DFT results

1. monoclinic LiLaAu₂Zn₂ (C2/m, #12): hybrid DFT (HSE06) volume per atom 20.1 A^3/atom
2. MgAgInSe2S (Cm): CAM-B3LYP (remark: doubtful: it includes the strain energy of another functional's geometry) energy of mixing ΔE_mix (reference states: MgAgInSe₃ and MgAgInS₃, both in space group Cm) 13.26 meV per atom
3. Cr₃Pd₂, (110) surface slab, about 8 Å thick, with Fe for the outermost Cr: DFT (r2SCAN) (remark: doubtful) E_vac − E_F 4.54 eV
4. cubic VW₃(110) surface (Fm3̄m, #225), 4.4 Å film: PBEsol+DMFT max. long-lived d moment (PM state) 0.274 μB, max. instantaneous d moment 1.862 μB, quasiparticle mass enhancement factor m*/m_b 1.096
5. triclinic HgHI (P1, #1), 2D sheet, 1 layer: HSE06+D3 vertical distance between the top and bottom atoms 9.084 Å, length of lattice vector a 4.330 Å, unit cell dimension b 4.331 Å
6. tetragonal Ta₃B₂ (P4/mbm, #127), P dopant on a B site, 1 in 12: DFT (r2SCAN) substitution energy E_sub -0.18 eV
7. WCr₃, (110) surface slab, about 8 Å thick: DFT-PBEsol length of lattice vector a 4.120 Å, unit cell dimension b 5.827 Å, avg. NN distance r_NN 2.426 Å, vertical distance between the top and bottom atoms 6.232 Å
8. monoclinic Ba₂Zn₂Se₃S (Pm, #6): hybrid DFT (HSE06) volume per atom 34.7 A^3/atom
9. triclinic CsMnTe₂ (P1̄, #2), Mg dopant on a Mn site, 1 in 8: PBEsol+DMFT max. long-lived d moment (PM state) 4.314 μB, max. instantaneous d moment 4.399 μB
10. monoclinic Rb₂VSe₅(001) surface (C2, #5), 14.8 Å film: DFT-PBEsol (remark: not the ground state) surface energy 0.19 J/m2
11. monoclinic Ca₁₂SnSi₃O₄ (Pm, #6): DFT (r2SCAN) (remark: doubtful: the gap is so narrow that the bands may be inverted) hole effective mass (harmonic mean over directions) 0.074 mₑ
12. zircon scandium vanadate(110) surface, 9.6 Å film: HISS CBM depth below vacuum 4.66 eV